Computed values

transition-state theory on ωB97M-V//r2SCAN+rVV10 gives the reaction O-H* + SiH3(NSi2H6) → O-SiH2(NSi2H6)* + H2 on amorphous SiO2 with 4.1 OH per nm² (1.45 nm² cell, gas at 10 Pa) (remark: r2SCAN+rVV10 missed its lab check on sticking probabilities; one patch of a glass that a learned potential made; the slab has a lower form; with estimated vibrations) a log₁₀ of the net reaction rate per surface site (s⁻¹) at 150 °C, side reactions ignored of -12.9, a log₁₀ of the net reaction rate per surface site (s⁻¹) at 250 °C, side reactions ignored of -10.9, a log₁₀ of the net reaction rate per surface site (s⁻¹) at 350 °C, side reactions ignored of -9.5 and a log₁₀ of the net reaction rate per surface site (s⁻¹) at 450 °C, side reactions ignored of -8.4.